Simulation summary

crystal; symmetry; system; theory; result
Ba4InGa5Si2; Imm2; -; DFT-r2SCAN; volume 28.9 Å³/atom
trigonal SSc2; P-3m1; uniaxial [1-100] strain of +2.4%; DFT-PBEsol; lowest optical phonon at the zone centre (negative if imaginary) 178.7 cm⁻¹
trigonal Cd3Se2Te; P3m1; biaxially strained by -1.5% in the (0001) plane; DFT-HSE06; calculated band gap 0.91 eV
cubic AsMgNa; F-43m; -; DFT-PBEsol; "lowest optical phonon at the zone centre (negative if imaginary) 206.4 cm⁻¹; mean lattice thermal conductivity at 300 K 4.931 W/(m K); mean lattice thermal conductivity at 300 K with a single isotope of each element 4.967 W/(m K)"
monoclinic CNbSe2Ta; C2/m; -; HSE06+D3(BJ); energy of formation -0.94 eV/atom
trigonal N3Y2Zr; P-3m1; under an applied pressure of 12 GPa; DFT-r2SCAN; volume 12.9 Å³/atom
KHTe; P21/m; -; MACE-MPA-0 (machine-learned potential); energy of formation -0.56 eV/atom
hexagonal CSbZr2; P63/mmc; -; DFT (LDA); density of states within about 0.2 eV of the Fermi level 0.491 states/eV per atom